{"formula": "AuSn3", "sg": "No. 221", "xc": "GGA-PBEsol", "remark": "doubtful", "DOS within ~0.2 eV of EF [states/eV per atom]": 0.378}
{"formula": "Cu2HgGeTe4", "sg": "No. 121", "case": "at 4 GPa", "xc": "GGA-PBEsol", "calculated Eg [eV]": 0.00}
{"formula": "AgInSn", "sg": "No. 156", "xc": "SevenNet-l3i5 (machine-learned potential)", "lowest zone-center optical phonon frequency (negative if imaginary) [cm-1]": 39.13}
{"formula": "TaNbCN", "sg": "No. 123", "case": "-2.4% biaxial strain in the (100) plane", "xc": "PET-MAD-S 1.6 (machine-learned potential)", "total energy per atom referenced to zero strain [meV atom⁻¹]": 16.65, "mean in-plane stress (negative in compression) [GPa]": -10.74}